Simulation summary

crystal	space group	system	functional	remark	result
tetragonal intermetallic WTa₆	I4/mmm	on the lattice of WMo6	TM	doubtful	electronic DOS in a window of about ±0.2 eV centered on the Fermi energy 1.015 states/eV per atom
rhombohedral thallium chromium fluoride (TlCrF₆)	R3̄	+1.5% biaxial strain in the (0001) plane	PBEsol+DMFT	-	maximum PM-phase persistent d-shell moment 2.928 μB; highest instantaneous on-site magnetic moment of the d electrons 3.019 μB
rhombohedral nickel mercury fluoride (NiHgF₆)	R3̄	-	r2SCAN meta-GGA	doubtful	average electron effective mass 4.41 m_e
Ba2ZnS3	Pnma	+0.8% biaxial strain in the (001) plane	r2SCAN meta-GGA	-	average electron effective mass 0.58 m_e